Calculated properties

## 4H-SiC, F–vacancy defect pair (F_{C}–V_{Si}), 4H polytype, charge +1, spin 1, on the hexagonal site of Si and the quasi-cubic site of C, about Cs symmetry, nucleus: F with 2 Si at 1.88 Å, part of the defect, 3.27 Å from the atom with the most spin
hybrid DFT (HSE06) results
∫(ρ↑ − ρ↓) dV over the atom's Voronoi cell: 0.002 electrons
spin-up minus spin-down p occupation in the atom's PAW sphere: 0.001 electrons

## orthorhombic NiSi [#59], (010) top surface, current along [100], single crystal, fully diffuse surfaces, setting with a < b
r2SCAN + a Boltzmann size-effect model results
remark: not checked against measurements; its bulk resistivity comes from a calculation that missed its lab check
295 K resistivity of a square nanowire, 5 nm × 5 nm cross-section: 35.5 μΩ cm
295 K resistivity of a square nanowire, 10 nm × 10 nm cross-section: 23.8 μΩ cm
295 K resistivity of a square nanowire, 20 nm × 20 nm cross-section: 17.4 μΩ cm

## CH3O adsorbed on the Ru(0001) surface with 1.3 preadsorbed EtCp ligands per nm², A = 1.59 nm²
optB88-vdW//rev-vdW-DF2 results
remark: the same calculation in rev-vdW-DF2 missed its lab check on clean surfaces
formation energy referenced to gas-phase CH4, H2O and H2: 0.37 eV

## monoclinic As2Se3, substitutional P on the Se site (P_{Se}), 4e site, 2 × As at avg. 2.41 Å, all Δμ = 0 vs. the pure elements
rev-vdW-DF2 with HSE06 band edges results
remark: not checked against measurements
energy of defect formation with the Fermi level at the gap centre: 1.16 eV
q minimizing the formation energy E_f(q) at EF = Eg/2 above the VBM: -1 e

## O vacancy with 2 added H atoms near the amorphous Al2O3/amorphous InGa3Zn2O8 interface, z = 5.2 Å into amorphous Al2O3, with z = 0 at interface 1
DFT (r2SCAN) results
remark: one site in one model; shallow levels aren't counted; the passivant doesn't stay bonded at the defect
most stable defect charge state with the Fermi energy at the amorphous InGa3Zn2O8 valence-band edge: 4 e
q at EF = E_CBM of amorphous InGa3Zn2O8: 2 e

## diamond cubic Si [Fd-3m], Al on Si's site next to a vacancy of Si, charge -1, spin 1, about D3d symmetry, nucleus: Si with 4 Si at 2.35 to 2.36 Å, 3.96 Å from the atom with the most spin, mean of 12 alike
hybrid DFT (HSE06) results
remark: the ground state is unsure
∫(ρ↑ − ρ↓) dV over the atom's Voronoi cell: 0.019 electrons
PAW-sphere s spin population of the atom: 0.001 electrons
spin-up minus spin-down p occupation in the atom's PAW sphere: 0.009 electrons

## aqueous conversion of [Co(C2H7NO)2(H2O)2]²⁺ (octahedral, quartet, ligand bound by 2 alcohol OH and 2 amine N, protonated at coordinated alcohol O ×2) to [Co(C2H7NO)2(H2O)4]²⁺ (octahedral, quartet, ligand bound by 2 amine N, protonated at alcohol O ×2), balanced by liquid water; ligand, in any protonation state: ethanolamine
r2SCAN-D4/SMD//B3LYP-D4 with no outer waters results
remark: not checked against measurements
standard free energy change ΔG° at 25 °C: 39.3 kJ mol⁻¹

## surface step MoI4* + SiI3* → MoI3* + SiI4* on the silicon-terminated (110) face of Mo3Si
rev-vdW-DF2 results
remark: this method puts whole depositions too far uphill
surface reaction energy ΔE, each adsorbate in its own cell: -0.31 eV

## the gas-phase dissociative ionization e⁻ + Zr(iPr)(OMe)3 → Zr(iPr)(OMe)2⁺ (rearranged) + OCH3 + 2 e⁻
ωB97M-V//ωB97X-D3(BJ) results
remark: not checked against measurements
thermodynamic threshold energy at 0 K: 10.47 eV

## [Co(C3H4N2)(H2O)5]2+ (solvent: water), octahedral, quartet, ligand bound by 1 ring N, protonated at ring N; ligand, in any protonation state: pyrazole
B3LYP-D4/C-PCM with no outer waters results
harmonic frequency of the highest-energy normal mode: 3830 1/cm

## CHCHCHC* on Co/Si-terminated CoSi(100)
rev-vdW-DF2 results
adsorbate net charge from Bader charge analysis: -2.36 e
ΔΦ upon adsorption (1 adsorbate per 1.17 nm²): -0.28 eV
wavenumber of the stiffest harmonic adsorbate mode: 3048 1/cm

## cubic Cu [#225], freestanding [110]-oriented nanowire, 1.15 nm in diameter,, 23 atoms per unit cell
RPBE on rescaled r2SCAN geometries results
remark: this method missed its lab check on elements' work functions
electron work function: 4.35 eV

## adsorbed HCO on Rh(111) with preadsorbed C at 4.0 atoms/nm², A = 1.01 nm²
optB88-vdW//rev-vdW-DF2 results
remark: the same calculation in rev-vdW-DF2 missed its lab check on clean surfaces
formation energy referenced to gas-phase CH4, H2O and H2: 1.39 eV

## amorphous InGaZnO4, O atom (bonded to 2 In, 1 Ga and 1 Zn; to 1 In, 1 Ga and 1 Zn without the defect; 3.54 Å from the defect) at interstitial H (charge -1; as a hydroxyl; nearest metals Ga at 2.4 Å, In at 2.5 Å, In at 2.7 Å, In at 2.9 Å and In at 3.1 Å)
DFT (r2SCAN) results
remark: such values missed their lab check; a learned potential made the glass; metals trap two of the electrons, and in HSE06 such forms are almost never as stable as charge +1; includes a lasting rearrangement of the glass; the sign means little, as η is near 1
¹⁷O C_Q: -3.12 MHz
ηQ: 0.92

## tetragonal WSi2(100) [#139], axes: 3.2 × 3.2 × 7.9 Å
rev-vdW-DF2 results
remark: not checked against measurements
specific surface energy: 2.86 J/m^2

## neutral Al atom interacting with a neutral Sr atom in vacuum, lowest state found, E(AB) − E(A) − E(B)
scalar-relativistic Hartree-Fock results
remark: not checked against measurements
interaction energy at a separation of 0.2 Å: 9337.8 eV
interaction energy at a separation of 0.25 Å: 5802.8 eV
interaction energy at a separation of 0.3 Å: 3780.2 eV
interaction energy at a separation of 0.35 Å: 2588.1 eV
interaction energy at a separation of 0.4 Å: 1854.6 eV
interaction energy at a separation of 0.45 Å: 1377.3 eV

## [Cu(NH3)(H2O)4]2+ (solvent: water), square pyramidal, doublet
B3LYP-D4/C-PCM with 12 explicit outer waters results
mean coordination bond length ⟨Cu–NH3⟩: 2.001 angstrom
mean Cu–O(aqua) distance: 2.085 angstrom
number of hydrogen bonds donated to outer-sphere water molecules: 10
number of H-bonds accepted by the solute from the outer waters: 1

## *HCHO → *HCO + *H on the Al/Ni-terminated NiAl(110) facet
r2SCAN+rVV10//rev-vdW-DF2 results
remark: the same calculation in rev-vdW-DF2 missed its lab check
reaction barrier measured from the adsorbed reactant: 0.69 eV
transition-state energy referenced to the vapor-phase reactant: -0.72 eV

## the aqueous cleavage of the Si-Br bond of SiH3-Br by HF2⁻, 3 further explicit waters, etchant at 1 mol/L, associative path
r2SCAN-D4/SMD//B3LYP-D4 results
remark: this method missed its lab check; the change with temperature is unreliable; rough, as its top isn't a saddle
log10 of the per-bond transition state theory rate in s⁻¹ at 80 °C in 1 M etchant: 7.7

## regular Si-N bond near the interface of Si3N4 on the polar faces of GaN, 1.1 Å into the amorphous Si3N4 from interface 2, the N face, (000-1), of GaN against Si3N4, total charge 0, reaction: Si-N + H2 → Si-H + H-N
r2SCAN + harmonic transition-state theory results
remark: one path at one site in one model; the bonds that change differ from those named; only H's modes are counted; no tunnelling; not checked against measurements
KIE (kH/kD) of the forward reaction at 125 °C: 1.1
KIE (kH/kD) of the forward reaction at 400 °C: 1.4
KIE (kH/kD) of the reverse reaction at 125 °C: 2.2
KIE (kH/kD) of the reverse reaction at 400 °C: 1.7

## gas-phase abstraction Ti(N(CH3)2)3Cp + H → Ti(CH3NCH2)(N(CH3)2)2Cp + H2
PW6B95-D3(BJ)//ωB97X-D3(BJ) results
remark: the same calculation in ωB97M-V missed its lab check on activation energies
enthalpy of the doublet transition state relative to the separated reactants at 298 K: -6.1 kJ mol⁻¹

## the gas-phase dissociative ionization e⁻ + Hdmamp → (CH3)2NCH2C(CH3)2 + OH⁺ + 2 e⁻, parent molecule: 1-dimethylamino-2-methyl-2-propanol
B2GP-PLYP-D3(BJ)//ωB97X-D3(BJ) results
remark: this method's mean absolute error is over its lab check's limit
thermodynamic threshold energy at 0 K: 16.86 eV

## isolated Y atom on a suspended pristine 1T-SnS2 monolayer
rev-vdW-DF2 on r2SCAN+rVV10 geometries results
remark: the same calculation in r2SCAN+rVV10 missed its lab check; a lower path may be missing; may not be converged
ETS (through-sheet penetration, free atom = 0): -4.22 eV

## amorphous In-Ga-Zn-O (In:Ga:Zn = 1:2:1), In atom (bonded to 6 O at 2.06 to 2.61 Å), non-defective cell, melt-quench realization 1
LAK on r2SCAN geometries results
remark: such values missed their lab check, which had only other elements; a learned potential made the glass
C_Q(¹¹⁵In): 227 MHz